Simulation summary

MACE-MPA-0+D3(BJ) (machine-learned potential) predicts that a neutral O vacancy in BaP2O4H4 (space group P2/c) (44-atom cell, from the pure elements) has a formation energy of 4.60 eV.